DFT results

crystal & space group & system & method & remark & electron work function [eV] \\
\hline
Co5Ta4 & I4/mmm & (100) surface plane, 8.0 Å thick layer & HSE & - & 3.75 \\
BiCoLa3 & I4/mcm & (100) surface plane, 7.4 Å thick layer & HSE & - & 2.20 \\
NiPt2Co & - & film, in (100) orientation,, t_film ≈ 9 Å, surface ∥ parent {110}_tet & HISS & - & 4.77 \\
AgSn4Se5 & I4/m & (110) surface, 13.0 Å film & r²SCAN+D3(BJ)+SOC & - & 4.64 \\
SnInCu2Pd2 & I4mm & (100) surface plane, 7.5 Å thick layer & vdW-DF2 & - & 4.50 \\
PdMgSrGe2 & I-4m2 & (100) surface plane, 6.4 Å thick layer & GGA-PBEsol & - & 3.72 \\
GaCoFe & I4mm & (100) surface plane, 4.3 Å thick layer & HSE12s & doubtful & 3.73 \\
ZnCo2Hf2 & - & film, in (010) orientation,, approximately 10 Å thick, indexed in the ordered unit cell, with Cu on the outermost Co sites & GGA-PBEsol & - & 4.33 \\